Calculated properties

## BeGeN2 (Pna2_1, orthorhombic), (120) slab
r²SCAN+U results
specific surface energy: 2.1 J/m^2

## Cr3Si-type Ti3Hg, (210) slab
r²SCAN results
specific surface energy: 1.9 J/m^2

## Sc4NiRh intermetallic (I422, tetragonal), (101) slab
r²SCAN results
specific surface energy: 1.4 J/m^2

## tantalum niobium boride (Ta2NbB2) (P4/mbm, tetragonal), (310) slab
r²SCAN results
specific surface energy: 3.5 J/m^2

## Sc2Cu17 intermetallic (R-3m, rhombohedral), (01-12) slab
r²SCAN results
specific surface energy: 1.6 J/m^2

## Sc2GeTe4 (I-42d, tetragonal), (310) slab
r²SCAN+rVV10 results
remark: perhaps lowered by a distortion
specific surface energy: 0.4 J/m^2

## niobium vanadium carbide (NbVC) (P3m1, trigonal), (0001) slab
r²SCAN results
specific surface energy: 2.6 J/m^2

## Ca4PdO6 (R-3c), (21-31) surface
r²SCAN results
specific surface energy: 1.3 J/m^2

## rock-salt SnAs (Fm-3m), (100) surface
r²SCAN results
specific surface energy: 0.4 J/m^2

## Rh2Pt7 intermetallic (P-31m, trigonal), (2-1-11) slab
r²SCAN+rVV10 results
specific surface energy: 2.2 J/m^2

## NiAu3 intermetallic (P4/mmm, tetragonal), (102) slab
r²SCAN+rVV10 results
specific surface energy: 1.4 J/m^2

## SrNdGaO4 (I4mm), (001) surface
r²SCAN+rVV10 results
remark: may be polar
specific surface energy: 1.4 J/m^2

## Ho2AgO4 (Cmce), (311) surface
r²SCAN results
specific surface energy: 1.1 J/m^2

## Cu2HgSiS4 (Pmn2_1, orthorhombic), (110) slab
r²SCAN results
specific surface energy: 0.3 J/m^2

## ZrNbO4 (C2/m), (001) surface
r²SCAN+rVV10 results
specific surface energy: 1.0 J/m^2

## lanthanum iron sulfide (La2Fe2S5) (Cmc2_1, orthorhombic), (061) slab
r²SCAN results
remark: may be polar
specific surface energy: 0.7 J/m^2

## Fe6SiB2 (Immm, orthorhombic), (211) slab
r²SCAN results
specific surface energy: 2.3 J/m^2

## calcium tungsten oxide (Ca2W3O8) (Cm, monoclinic), (110) slab
r²SCAN+U results
specific surface energy: 1.2 J/m^2

## SrCa3Mg4Si8O24 (P2), (121) surface
r²SCAN+rVV10 results
specific surface energy: 1.4 J/m^2

## mercury cadmium sulfide (Hg2CdS3) (Cc, monoclinic), (010) slab
r²SCAN results
specific surface energy: 0.3 J/m^2

## barium bismuth oxide (Ba6Bi3O) (Cmc2_1, orthorhombic), (221) slab
r²SCAN+rVV10 results
specific surface energy: 0.4 J/m^2

## trifluoroiodomethane (CIF3) (Cmce, orthorhombic), (023) slab
r²SCAN+rVV10 results
specific surface energy: 0.1 J/m^2

## ErRhIn intermetallic (P-62m, hexagonal), (10-10) slab
r²SCAN results
specific surface energy: 1.4 J/m^2

## Cd2SiS4 (I-42m), (301) surface
r²SCAN results
specific surface energy: 0.4 J/m^2